Relaxed structures from a DFT study of an Al vacancy near the interface of pseudomorphic Al0.5Ga0.5N on GaN(0001)

They can include metastable forms and reference structures, such as a clean host or a free molecule. Learned potentials proposed many of the starting structures, and made any amorphous part.

A periodic cell (Al39Ga120N160, charge +2, net moment 3 μB), relaxed in r2SCAN:
319
Lattice="12.7344 0 0 0 11.0283 0 0 0 25.6158" pbc="T T T"
N 0.002 1.839 0.73
N 3.183 1.837 0.685
N 6.37 1.839 0.73
N 9.55 1.837 0.685
N 1.591 4.594 0.685
N 4.778 4.596 0.73
N 7.958 4.594 0.685
N 11.145 4.596 0.73
N -0.001 7.351 0.685
N 3.186 7.353 0.73
N 6.367 7.351 0.685
N 9.553 7.353 0.73
N 1.594 10.11 0.729
N 4.774 10.108 0.685
N 7.961 10.11 0.73
N 11.142 10.108 0.685
Ga 1.6 0.922 1.348
Ga 4.772 0.916 1.337
Ga 7.967 0.922 1.349
Ga 11.14 0.916 1.336
Ga 0.008 3.679 1.348
Ga 3.181 3.673 1.336
Ga 6.375 3.679 1.349
Ga 9.548 3.673 1.337
Ga 1.589 6.43 1.336
Ga 4.783 6.436 1.349
Ga 7.956 6.429 1.337
Ga 11.15 6.436 1.348
Ga 3.191 9.193 1.348
Ga 6.364 9.187 1.336
Ga 9.559 9.193 1.348
Ga 12.732 9.187 1.336
N 1.593 0.921 3.303
N 4.773 0.919 3.296
N 7.96 0.921 3.304
N 11.14 0.919 3.296
N 0.001 3.678 3.303
N 3.181 3.676 3.296
N 6.369 3.678 3.304
N 9.548 3.676 3.297
N 1.589 6.433 3.295
N 4.777 6.435 3.304
N 7.956 6.432 3.297
N 11.144 6.435 3.304
N 3.185 9.192 3.303
N 6.364 9.19 3.296
N 9.552 9.192 3.303
N 12.732 9.19 3.295
Ga 3.181 1.839 3.936
Ga 6.363 1.839 3.933
Ga 9.549 1.839 3.936
Ga 12.731 1.838 3.932
Ga 1.59 4.597 3.935
Ga 4.771 4.595 3.933
Ga 7.957 4.596 3.937
Ga 11.139 4.595 3.932
Ga -0.001 7.354 3.935
Ga 3.179 7.353 3.931
Ga 6.365 7.354 3.936
Ga 9.547 7.353 3.932
Ga 1.588 10.11 3.933
Ga 4.773 10.111 3.936
Ga 7.955 10.109 3.93
Ga 11.141 10.111 3.935
N 0.001 1.838 5.886
N 3.184 1.839 5.889
N 6.367 1.839 5.889
N 9.552 1.839 5.891
N 1.593 4.597 5.889
N 4.776 4.595 5.889
N 7.96 4.596 5.893
N 11.143 4.595 5.888
N 0.002 7.354 5.888
N 3.183 7.354 5.886
N 6.368 7.353 5.891
N 9.551 7.353 5.888
N 1.592 10.11 5.888
N 4.775 10.111 5.889
N 7.959 10.109 5.885
N 11.144 10.11 5.888
Ga 1.594 0.919 6.526
Ga 4.776 0.919 6.524
Ga 7.961 0.918 6.521
Ga 11.148 0.919 6.523
Ga 0.004 3.675 6.523
Ga 3.185 3.676 6.524
Ga 6.369 3.676 6.525
Ga 9.554 3.676 6.524
Ga 1.595 6.434 6.525
Ga 4.775 6.435 6.521
Ga 7.962 6.435 6.524
Ga 11.147 6.435 6.52
Ga 0.004 9.191 6.525
Ga 3.185 9.191 6.525
Ga 6.369 9.193 6.523
Ga 9.553 9.192 6.522
N 1.593 0.92 8.481
N 4.774 0.92 8.477
N 7.959 0.916 8.476
N 11.146 0.919 8.475
N 0.003 3.675 8.477
N 3.184 3.676 8.477
N 6.368 3.677 8.487
N 9.552 3.677 8.482
N 1.593 6.434 8.477
N 4.772 6.436 8.475
N 7.96 6.435 8.482
N 11.146 6.436 8.474
N 0.002 9.191 8.477
N 3.183 9.191 8.48
N 6.367 9.194 8.476
N 9.551 9.194 8.477
Ga 0 1.838 9.116
Ga 3.184 1.84 9.115
Ga 6.366 1.832 9.107
Ga 9.553 1.831 9.102
Ga 1.593 4.598 9.112
Ga 4.769 4.599 9.107
Ga 7.962 4.598 9.103
Ga 11.149 4.599 9.104
Ga 0.003 7.355 9.112
Ga 3.18 7.354 9.116
Ga 6.361 7.358 9.102
Ga 9.556 7.357 9.104
Ga 1.59 10.111 9.117
Ga 4.774 10.111 9.112
Ga 7.957 10.108 9.115
Ga 11.146 10.11 9.111
N 3.187 1.843 11.07
N 6.368 1.831 11.066
N 9.553 1.829 11.055
N 12.732 1.839 11.074
N 1.596 4.599 11.066
N 4.771 4.601 11.065
N 7.966 4.599 11.088
N 11.15 4.6 11.059
N 0.005 7.355 11.067
N 3.181 7.353 11.074
N 6.361 7.358 11.055
N 9.559 7.355 11.059
N 1.59 10.111 11.074
N 4.775 10.113 11.066
N 7.956 10.105 11.075
N 11.148 10.11 11.065
Ga 1.594 0.921 11.703
Ga 4.772 0.918 11.709
Ga 7.962 0.917 11.697
Ga 11.145 0.915 11.707
Ga 0.006 3.678 11.696
Ga 3.181 3.678 11.709
Ga 6.369 3.677 11.66
Ga 9.561 3.671 11.666
Ga 1.591 6.433 11.711
Ga 4.774 6.438 11.698
Ga 7.959 6.444 11.666
Ga 11.149 6.436 11.694
Ga 0.001 9.19 11.711
Ga 3.183 9.193 11.701
Ga 6.36 9.193 11.707
Ga 9.556 9.193 11.696
N 9.791 3.501 13.586
N 6.157 3.555 13.581
N 7.927 6.73 13.586
N 1.625 0.938 13.656
N 4.732 0.894 13.678
N 7.991 0.927 13.657
N 11.13 0.882 13.676
N 0.049 3.691 13.651
N 3.14 3.66 13.678
N 1.56 6.415 13.679
N 4.795 6.459 13.657
N 11.183 6.456 13.653
N 3.208 9.209 13.655
N 6.32 9.195 13.678
N 9.591 9.225 13.653
N 12.71 9.169 13.679
Ga 0.008 1.837 14.278
Al 3.179 1.841 14.267
Ga 6.37 1.775 14.305
Al 9.562 1.758 14.29
Al 1.592 4.602 14.268
Ga 4.725 4.632 14.306
Ga 11.196 4.626 14.298
Al 0.012 7.357 14.267
Ga 3.168 7.362 14.282
Al 6.301 7.398 14.29
Ga 9.606 7.381 14.298
Ga 1.592 10.114 14.279
Al 4.755 10.113 14.269
Ga 7.958 10.097 14.28
Al 11.162 10.101 14.269
N 3.147 1.82 16.161
N 6.39 1.841 16.244
N 9.516 1.805 16.168
N 0.028 1.856 16.235
N 1.555 4.578 16.161
N 4.79 4.615 16.245
N 11.178 4.616 16.24
N 6.321 7.337 16.168
N 12.699 7.331 16.161
N 3.209 7.368 16.238
N 9.586 7.374 16.24
N 1.619 10.126 16.236
N 4.735 10.087 16.162
N 7.986 10.123 16.237
N 11.112 10.087 16.161
N 7.919 4.572 16.423
Al 1.593 0.919 16.806
Ga 4.75 0.904 16.819
Al 7.96 0.915 16.821
Ga 11.146 0.905 16.818
Al 6.311 3.644 16.824
Ga 9.584 3.645 16.813
Al 0.011 3.675 16.811
Ga 3.157 3.666 16.819
Ga 1.58 6.429 16.816
Al 4.769 6.438 16.822
Al 11.151 6.438 16.819
Ga 7.948 6.478 16.814
Al 3.181 9.191 16.809
Ga 6.351 9.197 16.82
Al 9.558 9.201 16.812
Ga 12.729 9.183 16.814
N 1.624 0.939 18.698
N 7.991 0.936 18.706
N 0.033 3.695 18.7
N 6.388 3.688 18.71
N 4.806 6.453 18.706
N 11.176 6.453 18.704
N 3.215 9.209 18.7
N 9.585 9.211 18.7
N 4.738 0.898 18.771
N 11.11 0.898 18.77
N 3.146 3.656 18.771
N 9.523 3.652 18.773
N 1.557 6.413 18.77
N 7.924 6.422 18.773
N 6.331 9.172 18.771
N 12.701 9.17 18.769
Ga 0.007 1.841 19.344
Al 3.174 1.833 19.344
Al 9.546 1.827 19.346
Al 1.583 4.593 19.345
Al 7.951 4.59 19.333
Ga 11.155 4.601 19.348
Ga 3.185 7.358 19.346
Al 6.354 7.353 19.347
Ga 9.562 7.36 19.348
Al 12.73 7.35 19.344
Ga 1.597 10.114 19.343
Al 4.765 10.104 19.345
Ga 7.965 10.109 19.348
Al 11.139 10.104 19.343
Ga 6.37 1.83 19.352
Ga 4.77 4.602 19.352
N 3.146 1.817 21.233
N 9.514 1.816 21.233
N 1.554 4.574 21.234
N 7.922 4.574 21.225
N 6.33 7.331 21.234
N 12.697 7.331 21.233
N 4.738 10.088 21.234
N 11.105 10.088 21.233
N 0.03 1.855 21.302
N 6.396 1.854 21.305
N 4.804 4.612 21.305
N 11.172 4.612 21.303
N 3.212 7.37 21.304
N 9.58 7.369 21.303
N 1.621 10.127 21.302
N 7.989 10.126 21.304
Al 1.594 0.92 21.871
Ga 4.763 0.912 21.872
Al 7.962 0.92 21.873
Ga 11.133 0.913 21.871
Al 0.003 3.677 21.872
Ga 3.171 3.669 21.872
Al 6.37 3.678 21.87
Ga 9.539 3.67 21.869
Ga 1.581 6.427 21.871
Al 4.777 6.436 21.873
Ga 7.948 6.426 21.869
Al 11.146 6.435 21.872
Al 3.185 9.192 21.872
Ga 6.356 9.185 21.872
Al 9.554 9.192 21.873
Ga 12.725 9.184 21.87
N 1.626 0.939 23.767
N 4.74 0.899 23.83
N 7.993 0.939 23.767
N 11.107 0.899 23.83
N 0.034 3.696 23.767
N 3.148 3.656 23.83
N 6.402 3.697 23.765
N 9.515 3.656 23.828
N 1.556 6.413 23.83
N 7.923 6.412 23.828
N 4.81 6.454 23.767
N 11.177 6.453 23.767
N 3.218 9.211 23.767
N 6.332 9.17 23.831
N 9.585 9.21 23.767
N 12.699 9.17 23.829
Ga 0.004 1.84 24.39
Al 3.179 1.836 24.399
Ga 6.371 1.841 24.39
Al 9.547 1.836 24.398
Al 1.588 4.593 24.399
Ga 4.779 4.597 24.39
Al 7.955 4.593 24.399
Ga 11.146 4.597 24.39
Ga 3.187 7.355 24.39
Al 6.364 7.35 24.399
Ga 9.554 7.354 24.39
Al 12.73 7.351 24.399
Ga 1.595 10.112 24.39
Al 4.771 10.107 24.399
Ga 7.963 10.111 24.391
Al 11.139 10.107 24.399

A periodic cell (Al39Ga120N160, charge +1), relaxed in r2SCAN:
319
Lattice="12.7344 0 0 0 11.0283 0 0 0 25.6158" pbc="T T T"
N 0.002 1.839 0.733
N 3.182 1.837 0.687
N 6.369 1.84 0.732
N 9.549 1.838 0.687
N 1.59 4.594 0.687
N 4.777 4.596 0.732
N 7.957 4.594 0.687
N 11.144 4.596 0.732
N 3.185 7.354 0.733
N 6.366 7.351 0.687
N 9.552 7.353 0.733
N 12.732 7.352 0.687
N 1.593 10.111 0.732
N 4.774 10.109 0.687
N 7.961 10.111 0.733
N 11.141 10.109 0.687
Ga 4.77 0.916 1.342
Ga 11.137 0.916 1.342
Ga 3.178 3.673 1.342
Ga 9.545 3.673 1.342
Ga 1.586 6.43 1.341
Ga 7.954 6.43 1.342
Ga 6.362 9.187 1.342
Ga 12.729 9.188 1.341
Ga 1.597 0.922 1.354
Ga 7.964 0.923 1.354
Ga 0.005 3.68 1.354
Ga 6.373 3.68 1.354
Ga 4.781 6.437 1.354
Ga 11.148 6.437 1.354
Ga 3.189 9.194 1.354
Ga 9.556 9.194 1.353
N 1.594 0.92 3.307
N 4.774 0.918 3.3
N 7.961 0.921 3.308
N 11.141 0.918 3.3
N 0.002 3.678 3.308
N 3.182 3.676 3.3
N 6.369 3.678 3.308
N 9.549 3.676 3.301
N 1.59 6.433 3.299
N 4.777 6.435 3.308
N 7.957 6.432 3.301
N 11.145 6.435 3.308
N 3.185 9.192 3.307
N 6.365 9.189 3.3
N 9.553 9.191 3.307
N 12.733 9.19 3.3
Ga 0 1.838 3.931
Ga 3.184 1.839 3.935
Ga 6.366 1.838 3.932
Ga 9.552 1.839 3.935
Ga 1.593 4.596 3.935
Ga 4.774 4.595 3.932
Ga 7.96 4.596 3.936
Ga 11.142 4.595 3.932
Ga 0.002 7.354 3.934
Ga 3.182 7.353 3.931
Ga 6.368 7.353 3.935
Ga 9.55 7.352 3.932
Ga 1.591 10.109 3.932
Ga 4.776 10.11 3.935
Ga 7.958 10.109 3.93
Ga 11.144 10.11 3.935
N 0.001 1.838 5.89
N 3.183 1.838 5.893
N 6.366 1.839 5.893
N 9.552 1.839 5.894
N 1.592 4.596 5.892
N 4.775 4.595 5.893
N 7.959 4.596 5.896
N 11.143 4.595 5.892
N 0.002 7.354 5.892
N 3.182 7.353 5.89
N 6.368 7.353 5.894
N 9.55 7.353 5.892
N 1.592 10.11 5.891
N 4.775 10.11 5.893
N 7.959 10.109 5.889
N 11.144 10.109 5.892
Ga 1.591 0.919 6.521
Ga 4.774 0.919 6.519
Ga 7.959 0.918 6.516
Ga 11.145 0.919 6.518
Ga 0.001 3.675 6.518
Ga 3.183 3.676 6.519
Ga 6.366 3.676 6.52
Ga 9.552 3.676 6.519
Ga 1.592 6.434 6.52
Ga 4.773 6.435 6.516
Ga 7.959 6.434 6.519
Ga 11.144 6.434 6.516
Ga 0.001 9.191 6.52
Ga 3.182 9.191 6.52
Ga 6.367 9.193 6.518
Ga 9.551 9.192 6.518
N 1.592 0.919 8.483
N 4.773 0.919 8.478
N 7.959 0.915 8.477
N 11.146 0.918 8.478
N 0.002 3.675 8.48
N 3.182 3.675 8.478
N 6.367 3.676 8.488
N 9.551 3.676 8.484
N 1.592 6.434 8.479
N 4.771 6.435 8.477
N 7.959 6.434 8.485
N 11.146 6.435 8.477
N 0.001 9.191 8.48
N 3.182 9.191 8.482
N 6.366 9.193 8.478
N 9.551 9.193 8.48
Ga 0 1.837 9.11
Ga 3.183 1.839 9.108
Ga 6.365 1.83 9.1
Ga 9.553 1.831 9.097
Ga 1.593 4.597 9.106
Ga 4.768 4.598 9.1
Ga 7.961 4.596 9.097
Ga 11.148 4.598 9.099
Ga 0.003 7.354 9.107
Ga 3.18 7.353 9.11
Ga 6.362 7.357 9.097
Ga 9.556 7.356 9.099
Ga 1.591 10.11 9.111
Ga 4.774 10.11 9.106
Ga 7.958 10.107 9.109
Ga 11.146 10.109 9.106
N 3.186 1.842 11.069
N 6.367 1.828 11.063
N 9.552 1.829 11.056
N 12.732 1.838 11.074
N 1.594 4.598 11.066
N 4.768 4.6 11.062
N 7.963 4.597 11.088
N 11.147 4.599 11.061
N 0.004 7.354 11.068
N 3.18 7.352 11.074
N 6.361 7.356 11.056
N 9.557 7.354 11.061
N 1.589 10.11 11.074
N 4.774 10.111 11.066
N 7.956 10.104 11.075
N 11.147 10.109 11.066
Ga 1.593 0.92 11.698
Ga 4.771 0.916 11.703
Ga 7.961 0.916 11.692
Ga 11.144 0.914 11.703
Ga 0.005 3.677 11.691
Ga 3.179 3.677 11.703
Ga 6.364 3.674 11.65
Ga 9.557 3.671 11.664
Ga 1.59 6.433 11.706
Ga 4.773 6.437 11.692
Ga 7.958 6.441 11.664
Ga 11.148 6.436 11.689
Ga 0.001 9.19 11.706
Ga 3.182 9.192 11.696
Ga 6.36 9.192 11.702
Ga 9.556 9.193 11.691
N 6.147 3.55 13.57
N 9.785 3.505 13.589
N 7.928 6.723 13.59
N 1.624 0.938 13.655
N 4.73 0.891 13.676
N 7.991 0.927 13.656
N 11.13 0.882 13.675
N 0.048 3.691 13.65
N 3.137 3.659 13.676
N 1.56 6.415 13.678
N 4.795 6.458 13.656
N 11.183 6.456 13.653
N 3.208 9.208 13.654
N 6.321 9.194 13.677
N 9.592 9.225 13.652
N 12.71 9.168 13.678
Ga 0.008 1.837 14.274
Al 3.179 1.84 14.262
Ga 6.368 1.775 14.299
Al 9.561 1.759 14.287
Al 1.592 4.602 14.265
Ga 4.724 4.63 14.299
Ga 11.196 4.625 14.295
Al 0.012 7.357 14.264
Ga 3.168 7.361 14.277
Al 6.302 7.397 14.287
Ga 9.605 7.382 14.295
Ga 1.592 10.113 14.275
Al 4.755 10.111 14.265
Ga 7.958 10.097 14.277
Al 11.162 10.102 14.265
N 3.148 1.82 16.158
N 6.391 1.842 16.24
N 9.517 1.806 16.166
N 0.029 1.856 16.233
N 1.557 4.579 16.159
N 4.792 4.615 16.241
N 11.18 4.616 16.239
N 6.323 7.338 16.167
N 12.701 7.332 16.159
N 3.21 7.369 16.235
N 9.588 7.375 16.239
N 1.62 10.126 16.234
N 4.736 10.088 16.159
N 7.987 10.124 16.235
N 11.113 10.088 16.159
N 7.926 4.576 16.416
Al 1.594 0.919 16.804
Ga 4.751 0.905 16.816
Al 7.961 0.915 16.818
Ga 11.147 0.906 16.817
Al 6.315 3.646 16.819
Ga 9.587 3.646 16.814
Al 0.013 3.676 16.809
Ga 3.159 3.667 16.816
Ga 1.582 6.429 16.814
Al 4.771 6.438 16.819
Al 11.153 6.439 16.817
Ga 7.951 6.479 16.814
Al 3.182 9.191 16.808
Ga 6.352 9.198 16.818
Al 9.559 9.202 16.81
Ga 12.73 9.184 16.813
N 1.626 0.94 18.695
N 7.993 0.937 18.702
N 0.035 3.696 18.698
N 6.392 3.691 18.705
N 4.807 6.454 18.703
N 11.178 6.454 18.702
N 3.216 9.21 18.697
N 9.586 9.212 18.698
N 4.74 0.899 18.768
N 11.112 0.898 18.768
N 3.148 3.657 18.768
N 9.526 3.653 18.772
N 1.558 6.414 18.768
N 7.926 6.424 18.773
N 6.332 9.174 18.769
N 12.702 9.171 18.767
Ga 0.009 1.842 19.346
Al 3.175 1.834 19.344
Al 9.548 1.828 19.347
Al 1.585 4.593 19.345
Al 7.954 4.592 19.334
Ga 3.186 7.359 19.348
Al 6.356 7.354 19.348
Al 12.731 7.351 19.345
Ga 1.598 10.115 19.344
Al 4.766 10.105 19.346
Ga 7.966 10.111 19.349
Al 11.14 10.105 19.345
Ga 6.373 1.832 19.352
Ga 4.773 4.604 19.352
Ga 11.157 4.602 19.35
Ga 9.564 7.361 19.35
N 3.147 1.817 21.231
N 9.515 1.817 21.232
N 1.556 4.575 21.232
N 7.923 4.574 21.224
N 6.331 7.332 21.232
N 12.699 7.332 21.232
N 4.739 10.088 21.232
N 11.107 10.088 21.231
N 0.031 1.856 21.301
N 6.398 1.855 21.302
N 4.805 4.613 21.303
N 11.174 4.613 21.302
N 3.214 7.371 21.302
N 9.582 7.371 21.302
N 1.622 10.128 21.3
N 7.99 10.127 21.302
Al 1.596 0.921 21.876
Ga 4.764 0.913 21.877
Al 7.964 0.921 21.878
Ga 11.134 0.913 21.876
Al 0.005 3.678 21.877
Ga 3.172 3.67 21.877
Al 6.372 3.679 21.875
Ga 9.54 3.671 21.874
Ga 1.582 6.428 21.877
Al 4.778 6.437 21.877
Ga 7.949 6.427 21.875
Al 11.148 6.436 21.877
Al 3.187 9.193 21.877
Ga 6.357 9.186 21.878
Al 9.556 9.194 21.878
Ga 12.725 9.185 21.876
N 1.628 0.94 23.767
N 4.741 0.899 23.83
N 7.995 0.94 23.767
N 11.108 0.899 23.829
N 0.036 3.697 23.767
N 3.149 3.656 23.83
N 6.404 3.697 23.765
N 9.516 3.657 23.828
N 1.557 6.413 23.83
N 7.925 6.413 23.828
N 4.811 6.454 23.767
N 11.178 6.454 23.767
N 3.219 9.211 23.767
N 6.333 9.171 23.83
N 9.586 9.211 23.767
N 12.7 9.171 23.829
Ga 0.005 1.841 24.4
Al 3.18 1.837 24.407
Ga 6.372 1.842 24.399
Al 9.548 1.837 24.407
Al 1.589 4.594 24.407
Ga 4.781 4.598 24.399
Al 7.956 4.594 24.407
Ga 11.147 4.598 24.399
Ga 3.188 7.356 24.4
Al 6.364 7.35 24.407
Ga 9.556 7.355 24.399
Al 12.731 7.351 24.407
Ga 1.597 10.113 24.399
Al 4.772 10.108 24.407
Ga 7.964 10.112 24.4
Al 11.14 10.108 24.407

A periodic cell (Al39Ga120N160, charge -3), relaxed in r2SCAN:
319
Lattice="12.7344 0 0 0 11.0283 0 0 0 25.6158" pbc="T T T"
N 0 1.837 0.722
N 3.178 1.835 0.677
N 6.366 1.839 0.711
N 9.547 1.837 0.666
N 1.587 4.593 0.676
N 4.776 4.593 0.712
N 7.954 4.592 0.66
N 11.14 4.594 0.712
N 6.364 7.349 0.666
N 3.182 7.352 0.723
N 9.548 7.351 0.711
N 12.73 7.35 0.676
N 1.591 10.109 0.723
N 4.77 10.106 0.676
N 7.958 10.109 0.72
N 11.138 10.107 0.675
Ga 1.594 0.921 1.345
Ga 4.77 0.916 1.327
Ga 7.962 0.923 1.335
Ga 11.132 0.916 1.327
Ga 0 3.679 1.34
Ga 3.178 3.672 1.328
Ga 6.372 3.678 1.334
Ga 9.541 3.673 1.321
Ga 1.584 6.429 1.331
Ga 4.78 6.433 1.336
Ga 7.951 6.427 1.321
Ga 11.142 6.433 1.336
Ga 3.186 9.192 1.345
Ga 6.36 9.183 1.326
Ga 9.553 9.189 1.338
Ga 12.726 9.186 1.332
N 1.592 0.919 3.297
N 4.772 0.917 3.286
N 7.959 0.92 3.289
N 11.138 0.917 3.286
N -0.001 3.676 3.293
N 3.18 3.674 3.286
N 6.367 3.676 3.289
N 9.546 3.674 3.281
N 1.588 6.431 3.288
N 4.776 6.433 3.291
N 7.955 6.43 3.28
N 11.142 6.433 3.291
N 3.183 9.191 3.297
N 6.363 9.187 3.284
N 9.551 9.19 3.292
N 12.731 9.189 3.289
Ga 3.184 1.838 3.935
Ga 6.365 1.838 3.929
Ga 9.549 1.839 3.932
Ga 12.731 1.837 3.931
Ga 1.591 4.594 3.934
Ga 4.774 4.593 3.929
Ga 7.958 4.595 3.93
Ga 11.138 4.593 3.928
Ga 9.547 7.35 3.928
Ga 3.182 7.35 3.931
Ga 6.367 7.351 3.932
Ga 12.732 7.351 3.934
Ga 1.589 10.108 3.935
Ga 4.776 10.109 3.934
Ga 7.956 10.108 3.927
Ga 11.14 10.109 3.934
N -0.001 1.837 5.882
N 3.182 1.837 5.884
N 6.365 1.838 5.878
N 9.55 1.838 5.88
N 1.591 4.595 5.883
N 4.775 4.593 5.878
N 7.958 4.594 5.877
N 11.141 4.593 5.878
N 0 7.352 5.883
N 3.182 7.352 5.881
N 6.367 7.352 5.88
N 9.548 7.351 5.877
N 1.59 10.109 5.886
N 4.774 10.109 5.883
N 7.957 10.108 5.876
N 11.142 10.109 5.883
Ga 1.59 0.92 6.536
Ga 4.776 0.919 6.534
Ga 7.957 0.917 6.53
Ga 11.14 0.919 6.533
Ga 3.184 3.676 6.533
Ga 6.368 3.676 6.535
Ga 9.547 3.676 6.534
Ga 12.732 3.676 6.533
Ga 1.591 6.433 6.533
Ga 4.775 6.432 6.53
Ga 7.958 6.43 6.533
Ga 11.14 6.432 6.529
Ga 3.183 9.19 6.534
Ga 6.368 9.189 6.532
Ga 9.547 9.189 6.531
Ga 12.732 9.19 6.534
N 1.591 0.92 8.484
N 4.774 0.919 8.475
N 7.957 0.915 8.47
N 11.143 0.919 8.474
N 0 3.675 8.476
N 3.183 3.676 8.474
N 6.369 3.676 8.475
N 9.548 3.676 8.471
N 1.591 6.433 8.476
N 4.772 6.433 8.47
N 7.958 6.431 8.471
N 11.143 6.434 8.469
N -0.001 9.191 8.478
N 3.182 9.19 8.481
N 6.367 9.191 8.473
N 9.549 9.191 8.474
Ga 3.188 1.841 9.136
Ga 6.369 1.839 9.137
Ga 9.547 1.84 9.133
Ga 12.728 1.84 9.138
Ga 1.593 4.593 9.133
Ga 4.779 4.595 9.136
Ga 11.136 4.595 9.135
Ga 3.185 7.349 9.133
Ga 6.369 7.35 9.133
Ga 9.547 7.348 9.135
Ga 12.732 7.35 9.13
Ga 1.59 10.11 9.134
Ga 4.78 10.111 9.134
Ga 7.957 10.107 9.138
Ga 11.139 10.11 9.133
Ga 7.961 4.596 9.156
N 3.188 1.844 11.077
N 6.369 1.828 11.065
N 9.548 1.829 11.057
N 12.729 1.84 11.082
N 1.595 4.596 11.071
N 4.771 4.601 11.064
N 7.964 4.597 11.079
N 11.144 4.601 11.061
N 9.557 7.35 11.061
N 0.006 7.356 11.071
N 3.178 7.354 11.079
N 6.36 7.352 11.056
N 1.589 10.113 11.082
N 4.776 10.112 11.073
N 7.955 10.098 11.081
N 11.146 10.111 11.071
Ga 1.593 0.93 11.723
Ga 4.786 0.927 11.747
Ga 7.96 0.921 11.724
Ga 11.126 0.924 11.743
Ga 3.196 3.685 11.746
Ga 12.723 3.687 11.732
Ga 1.59 6.429 11.728
Ga 4.787 6.429 11.72
Ga 11.135 6.429 11.72
Ga 3.188 9.193 11.719
Ga 6.365 9.174 11.743
Ga 9.55 9.176 11.732
Ga 12.728 9.19 11.728
Ga 6.385 3.683 11.785
Ga 9.537 3.679 11.801
Ga 7.957 6.419 11.8
N 9.733 3.526 13.637
N 6.226 3.59 13.626
N 7.923 6.667 13.637
N 1.622 0.938 13.67
N 4.712 0.875 13.695
N 7.993 0.923 13.667
N 11.145 0.86 13.695
N 0.069 3.705 13.668
N 3.122 3.667 13.696
N 1.562 6.418 13.69
N 4.798 6.46 13.665
N 11.185 6.457 13.662
N 3.201 9.201 13.668
N 6.299 9.212 13.695
N 9.611 9.24 13.669
N 12.716 9.161 13.69
Al 9.565 1.844 14.26
Al 3.189 1.853 14.264
Ga 6.376 1.867 14.276
Ga 12.724 1.856 14.27
Al 1.596 4.597 14.273
Ga 4.815 4.585 14.278
Ga 11.114 4.582 14.267
Ga 3.19 7.345 14.281
Ga 9.527 7.339 14.267
Al 12.73 7.342 14.269
Al 6.383 7.361 14.261
Ga 1.591 10.114 14.279
Al 4.757 10.117 14.274
Ga 7.96 10.1 14.27
Al 11.157 10.101 14.274
N 3.146 1.822 16.171
N 9.524 1.796 16.17
N 0.03 1.858 16.244
N 1.559 4.581 16.175
N 11.189 4.618 16.243
N 6.317 7.347 16.171
N 12.704 7.332 16.172
N 3.208 7.369 16.25
N 9.595 7.381 16.244
N 1.619 10.127 16.247
N 4.727 10.089 16.177
N 7.987 10.121 16.246
N 11.12 10.085 16.177
N 6.39 1.839 16.253
N 4.792 4.616 16.255
N 7.928 4.577 16.737
Al 1.593 0.926 16.796
Ga 4.767 0.915 16.801
Al 7.961 0.923 16.796
Ga 11.133 0.914 16.801
Al 0 3.684 16.796
Ga 3.178 3.678 16.802
Al 6.358 3.669 16.814
Ga 9.553 3.666 16.771
Ga 1.582 6.427 16.805
Al 4.786 6.431 16.801
Ga 7.953 6.44 16.771
Al 11.137 6.43 16.795
Al 3.184 9.189 16.803
Ga 6.355 9.185 16.8
Al 9.556 9.189 16.795
Ga 12.726 9.18 16.805
N 1.621 0.934 18.701
N 7.99 0.936 18.706
N 6.304 3.639 18.743
N 0.042 3.693 18.702
N 4.803 6.453 18.709
N 11.177 6.453 18.704
N 3.208 9.203 18.706
N 9.59 9.222 18.702
N 4.721 0.885 18.775
N 11.121 0.886 18.775
N 9.589 3.611 18.797
N 3.128 3.653 18.776
N 1.555 6.412 18.777
N 7.922 6.5 18.797
N 6.321 9.186 18.776
N 12.703 9.165 18.776
Al 7.949 4.589 19.038
Ga 0.002 1.843 19.323
Al 3.172 1.835 19.327
Ga 6.356 1.823 19.337
Al 9.555 1.826 19.332
Al 1.58 4.588 19.33
Ga 4.759 4.592 19.34
Ga 11.149 4.59 19.328
Ga 3.188 7.35 19.329
Al 12.723 7.343 19.329
Al 6.36 7.362 19.334
Ga 9.551 7.364 19.328
Ga 1.594 10.111 19.328
Al 4.76 10.104 19.33
Ga 7.963 10.112 19.321
Al 11.139 10.103 19.329
N 7.916 4.57 21.132
N 3.141 1.816 21.231
N 9.512 1.799 21.236
N 1.55 4.573 21.233
N 6.314 7.336 21.237
N 12.698 7.331 21.232
N 4.73 10.085 21.233
N 11.107 10.085 21.232
N 6.392 1.838 21.311
N 0.029 1.855 21.301
N 4.788 4.617 21.312
N 11.179 4.616 21.307
N 3.205 7.37 21.304
N 9.588 7.372 21.306
N 1.618 10.127 21.302
N 7.986 10.119 21.3
Al 6.385 3.686 21.805
Ga 9.513 3.682 21.796
Ga 7.946 6.397 21.796
Al 1.591 0.921 21.858
Ga 4.761 0.911 21.857
Al 7.959 0.913 21.857
Ga 11.13 0.912 21.855
Ga 3.17 3.67 21.858
Al 12.731 3.677 21.859
Ga 1.578 6.425 21.856
Al 4.772 6.435 21.86
Al 11.142 6.433 21.856
Al 3.182 9.19 21.86
Ga 6.355 9.182 21.854
Al 9.551 9.187 21.857
Ga 12.722 9.182 21.856
N 6.403 3.697 23.731
N 1.624 0.937 23.76
N 4.734 0.897 23.825
N 7.992 0.935 23.759
N 11.107 0.896 23.823
N 0.034 3.693 23.761
N 3.143 3.652 23.826
N 9.51 3.655 23.795
N 1.553 6.411 23.825
N 7.92 6.408 23.795
N 4.804 6.454 23.761
N 11.178 6.453 23.759
N 3.215 9.209 23.762
N 6.329 9.171 23.823
N 9.584 9.211 23.76
N 12.697 9.168 23.824
Ga 0.001 1.839 24.381
Al 3.177 1.834 24.391
Ga 6.37 1.846 24.365
Al 9.544 1.841 24.374
Al 1.585 4.591 24.391
Ga 4.784 4.593 24.366
Al 7.954 4.593 24.366
Ga 11.136 4.592 24.365
Al 6.367 7.346 24.375
Ga 9.545 7.348 24.364
Al 12.727 7.348 24.391
Ga 3.185 7.352 24.383
Ga 1.593 10.11 24.383
Al 4.77 10.106 24.39
Ga 7.96 10.111 24.379
Al 11.136 10.106 24.39
